Computed values

formula, space group, method, aggregate shear-wave velocity VS [km/s], Debye temperature derived from elastic moduli [K]
HfTh3Pd12, P-3m1, MACE-MPA-0 (machine-learned potential), 2.209, 281.0